Formula & Case & Theory & Remark & Segregation energy from a substitutional site in bulk Ir (negative if bound) (most stable site) [eV] \\
\hline
Al solute atom in the Σ9 (221)/[1$\bar{1}$0] symmetric tilt GB of face-centred cubic Ir & 1 solute atom per 0.89 nm² & PBEsol & the same calculation in r2SCAN missed its lab check & -0.13 \\